DFT results

Within r2SCAN+rVV10//rev-vdW-DF2, the reaction chd* → cyclo[CH2CHCHCHCHCH]* + H* on Rh(211) (chd: 1,3-cyclohexadiene) (remark: the same calculation in rev-vdW-DF2 missed its lab check; the slab's lower magnetic state isn't used) is found to have a reaction barrier measured from the adsorbed reactant of 0.40 eV and an apparent activation barrier, referenced to the gas-phase reactant of -2.93 eV.
the reaction cyclo[CH(SiI₃)CHCHCHCH]* → cyclo[CH(SiI₂)CHCHCHCH]* + I* on Si-terminated NbSi₂(101̄2) was studied in rev-vdW-DF2 (remark: this method missed its lab check; the surface itself rearranges; the barrier may be too low, as DFT didn't follow the whole path), where its reaction barrier measured from the adsorbed reactant equals 0.56 eV and its apparent activation barrier, referenced to the gas-phase reactant equals -1.03 eV.
Within r2SCAN+rVV10//rev-vdW-DF2, the reaction CH4* → CH3* + H* on Co(0001) (remark: the same calculation in rev-vdW-DF2 missed its lab check) is found to have a reaction barrier measured from the adsorbed reactant of 0.95 eV and an apparent activation barrier, referenced to the gas-phase reactant of 0.79 eV.
CH₃C(C)CH₂* dissociation to CH₃C(C)CH* + H* at the (110) surface of molybdenum was studied in rev-vdW-DF2 (remark: this method missed its lab check), where its reaction barrier measured from the adsorbed reactant equals 0.45 eV.
Within r2SCAN+rVV10//rev-vdW-DF2, Cl–H bond cleavage in adsorbed HCl, leaving Cl* and H*, on NiAl(110) with mixed Al/Ni termination (remark: the same calculation in rev-vdW-DF2 missed its lab check) is found to have a reaction barrier measured from the adsorbed reactant of 0.13 eV and an apparent activation barrier, referenced to the gas-phase reactant of -0.10 eV.
Within RPBE//rev-vdW-DF2, the reaction Ta((CH3)3CN)(N(CH3)2)2* → Ta((CH3)3CN)(N(CH3)2)* + N(CH3)2* on Si-terminated TaSi2(10-12) (remark: the barrier may be too low, as DFT didn't follow the whole path; the top lies below the separated reactants or products) is found to have a reaction barrier measured from the adsorbed reactant of -0.03 eV.
Within optB88-vdW//rev-vdW-DF2, the dissociation step *Ti(C₆H₆)(NH₃) → *Ti(NH₃) + *C₆H₆ on the (100) facet of TiN terminated by both N and Ti (remark: the same calculation in rev-vdW-DF2 missed its lab check) is found to have a reaction barrier measured from the adsorbed reactant of 1.53 eV.
the reaction BH2Cl* → BH2* + Cl* on Cu(111) was studied in RPBE//rev-vdW-DF2, where its reaction barrier measured from the adsorbed reactant equals 0.37 eV and its apparent activation barrier, referenced to the gas-phase reactant equals 0.11 eV.
Within r2SCAN+rVV10//rev-vdW-DF2, the reaction Ru(cymene)(tmm)* → Ru(CH2C(CH)CH2)(cymene)* + H* on Ru(0001) precovered with 10.1 H per nm² (1.59 nm² cell, cymene: p-cymene, tmm: trimethylenemethane) (remark: the same calculation in rev-vdW-DF2 missed its lab check on clean surfaces' barriers; the search may have missed a lower arrangement of the layer) is found to have a reaction barrier measured from the adsorbed reactant of 0.28 eV.
Within rev-vdW-DF2, the reaction CH3NHCHC* → CH2NHCHC* + H* on Ni(111) (remark: this method missed its lab check) is found to have a reaction barrier measured from the adsorbed reactant of 0.76 eV.
Within optB88-vdW//rev-vdW-DF2, the dissociation step *SiH₃CH₃ → *CH₃ + *SiH₃ on the (100) facet of CoSi terminated by both Co and Si (remark: the same calculation in rev-vdW-DF2 missed its lab check; it probably has a faster way to split) is found to have a reaction barrier measured from the adsorbed reactant of 0.85 eV and an apparent activation barrier, referenced to the gas-phase reactant of -0.26 eV.
the reaction PH2* → PH* + H* on Si-terminated CoSi2(111) was studied in optB88-vdW//rev-vdW-DF2 (remark: the same calculation in rev-vdW-DF2 missed its lab check; the barrier may be too low, as DFT didn't follow the whole path), where its reaction barrier measured from the adsorbed reactant equals 0.50 eV.
the reaction SiClOH* → OH* + SiCl* on Mo/Si-terminated tetragonal MoSi2(110) was studied in RPBE//rev-vdW-DF2, where its reaction barrier measured from the adsorbed reactant equals 1.07 eV.
the reaction SiHF* → SiF* + H* on Si/Ti-terminated Ti5Si3(0001) was studied in RPBE//rev-vdW-DF2 (remark: the program warned about an electronic state; the barrier may be too low, as DFT didn't follow the whole path), where its reaction barrier measured from the adsorbed reactant equals 0.81 eV.
Within optB88-vdW//rev-vdW-DF2, AlH(CH₃)I* → AlH(CH₃)* + I* on the Al-terminated θ-CuAl₂(001) surface (remark: the same calculation in rev-vdW-DF2 missed its lab check; an earlier saddle may be higher) is found to have a reaction barrier measured from the adsorbed reactant of 0.07 eV and an apparent activation barrier, referenced to the gas-phase reactant of -1.84 eV.
the elementary step CH₃CHO* → CH₃CO* + H* on the Ru/Si-terminated (110) surface of RuSi in the CsCl structure type was studied in RPBE//rev-vdW-DF2, where its reaction barrier measured from the adsorbed reactant equals 0.42 eV and its apparent activation barrier, referenced to the gas-phase reactant equals 0.48 eV.
Within r2SCAN+rVV10//rev-vdW-DF2, the reaction Al(acac)I* → AlI* + acac* on Al/Sc-terminated Al3Sc(111) (acac: acetylacetonate) (remark: the same calculation in rev-vdW-DF2 missed its lab check; DFT didn't follow the whole path) is found to have a reaction barrier measured from the adsorbed reactant of 1.22 eV.
Within optB88-vdW//rev-vdW-DF2, the splitting of an adsorbed C₂H₂ molecule into 2 CH adspecies on Ni/Si-terminated NiSi(111) (remark: the same calculation in rev-vdW-DF2 missed its lab check) is found to have a reaction barrier measured from the adsorbed reactant of 1.70 eV and an apparent activation barrier, referenced to the gas-phase reactant of -1.02 eV.
Within r2SCAN+rVV10//rev-vdW-DF2, the reaction Ir(MeCp)* → Ir(cyclo[C(CH2)CHCHCHCH])* + H* on Ir(111) (remark: the same calculation in rev-vdW-DF2 missed its lab check; the barrier may be too low, as DFT didn't follow the whole path) is found to have a reaction barrier measured from the adsorbed reactant of 1.03 eV.
Within rev-vdW-DF2, the reaction CCCC* → 2 C2* on Si-terminated MnP-type RhSi(011) (axes b < a < c) (remark: this method missed its lab check) is found to have a reaction barrier measured from the adsorbed reactant of 2.12 eV.
the reaction Co(iPr-amd)2* → Co(iPr-amd)* + iPr-amd* on Al/Co-terminated CoAl(110) (iPr-amd: N,N'-diisopropylacetamidinate) was studied in r2SCAN+rVV10//rev-vdW-DF2 (remark: the same calculation in rev-vdW-DF2 missed its lab check; the energy of spin polarization is rev-vdW-DF2's; the program warned about an electronic state; the saddle has no imaginary mode on a rigid slab; may be off by tenths of an eV, from the treatment of spin; may be bound too weakly, as this method favours another spin; may be too high, as its change with spin is borrowed; DFT didn't follow the whole path; the slab's lower magnetic state isn't used), where its reaction barrier measured from the adsorbed reactant equals 0.31 eV.
Within rev-vdW-DF2, MoNI₃(ad) → MoI₃(ad) + N(ad) on β-Mo₂N(001) (Mo/N-terminated) (remark: this method missed its lab check; the program warned about an electronic state; the barrier may be far too high, as the path may not begin at the reactant's lowest pose; only an estimate, as no saddle converged) is found to have a reaction barrier measured from the adsorbed reactant of 1.08 eV.
the reaction SiBrI* → SiBr* + I* on Si-terminated Mo3Si(110) was studied in optB88-vdW//rev-vdW-DF2 (remark: the same calculation in rev-vdW-DF2 missed its lab check), where its reaction barrier measured from the adsorbed reactant equals 0.16 eV.
Within RPBE//rev-vdW-DF2, CH₃N* → CH₃* + N* on the Si-terminated tetragonal WSi₂(112) surface is found to have a reaction barrier measured from the adsorbed reactant of 1.87 eV.
the CH₂NH₂* → CHNH₂* + H* step on the Al-terminated γ-TiAl(110) slab was studied in r2SCAN+rVV10//rev-vdW-DF2 (remark: the same calculation in rev-vdW-DF2 missed its lab check; the slab's lower magnetic state isn't used), where its reaction barrier measured from the adsorbed reactant equals 0.97 eV.
Within RPBE//rev-vdW-DF2, the dissociation step *Al(C₂H₅)₃F → *Al(C₂H₅)₂F + *C₂H₅ on the (110) facet of IrAl terminated by both Al and Ir (remark: a bond is so stretched that an adsorbate may be little more than its pieces) is found to have a reaction barrier measured from the adsorbed reactant of 0.11 eV.
the splitting of molecularly adsorbed I2 into 2 I adatoms on the Si-terminated IrSi(011) facet (axes ordered b < a < c) was studied in r2SCAN+rVV10//rev-vdW-DF2 (remark: the same calculation in rev-vdW-DF2 missed its lab check; the saddle is mainly another motion than the bond's breaking), where its reaction barrier measured from the adsorbed reactant equals 0.02 eV and its apparent activation barrier, referenced to the gas-phase reactant equals -1.30 eV.
Within RPBE//rev-vdW-DF2, the reaction Rh(Me-amd)(CO)2* → Rh(CO)2* + Me-amd* on Al/Rh-terminated RhAl(110) (Me-amd: N,N'-dimethylacetamidinate) is found to have a reaction barrier measured from the adsorbed reactant of 0.02 eV and an apparent activation barrier, referenced to the gas-phase reactant of -0.98 eV.
Within r2SCAN+rVV10//rev-vdW-DF2, SiHCl₃* dissociation to SiHCl₂* + Cl* over Si-terminated TiSi(210) (lattice constants b < c < a) (remark: the same calculation in rev-vdW-DF2 missed its lab check; the barrier may be too low, as DFT didn't follow the whole path) is found to have a reaction barrier measured from the adsorbed reactant of 0.29 eV and an apparent activation barrier, referenced to the gas-phase reactant of -1.10 eV.
Within optB88-vdW//rev-vdW-DF2, the splitting of surface-bound Ta(HCl)NCl into surface-bound TaNCl and HCl on the nitrogen-terminated (101̄1) face of the epsilon phase of TaN (remark: the same calculation in rev-vdW-DF2 missed its lab check; a reactant or product has no intact minimum) is found to have a reaction barrier measured from the adsorbed reactant of 0.34 eV.
the dissociation of SiHN(C(CH₃)(NCH(CH₃)₂))(CH(CH₃)₂)* into iPr-amd* and SiH* on Si-terminated NiSi₂(111) (iPr-amd: N,N'-diisopropylacetamidinate) was studied in optB88-vdW//rev-vdW-DF2 (remark: the same calculation in rev-vdW-DF2 missed its lab check; the saddle has no imaginary mode on a rigid slab; the saddle is mainly another motion than the bond's breaking), where its reaction barrier measured from the adsorbed reactant equals 0.67 eV.
the conversion of cyclo[CH(SiH₃)CHCHCHCH]* to cyclo[CH(SiH₂)CHCHCHCH]* + H* over PtSi(011) (Si-terminated, axes chosen so that b < a < c) was studied in rev-vdW-DF2 (remark: this method missed its lab check; DFT didn't follow the whole path), where its reaction barrier measured from the adsorbed reactant equals 0.46 eV and its apparent activation barrier, referenced to the gas-phase reactant equals -1.55 eV.